When LiTmHfSe4 in P4122 is calculated with r2SCAN+rVV10 (remark: 4f moments left out), the net moment is 0.00 μB/atom.

When Hf3C2As2 in R-3m, #166 is calculated with r2SCAN, the net moment is 0.00 μB/atom.

When fcc Ir in Fm-3m is calculated with r2SCAN, the net moment is 0.00 μB/atom.

We ran r2SCAN+rVV10 on Cs3Ca2Br2Cl5 in I4/mmm, #139 and found that its net moment is 0.00 μB/atom.

We ran r2SCAN on Na2LiY2B3N6 in Pn-3m and found that its net moment is 0.00 μB/atom.

We ran r2SCAN on PaPd5Hg2 in P4/mmm and found that its net moment is 0.00 μB/atom.

When Y4Ge3 in I-43d is calculated with r2SCAN, the net moment is 0.00 μB/atom.

We ran r2SCAN+rVV10 on KLaIn2Pb2 in I4/mmm and found that its net moment is 0.00 μB/atom.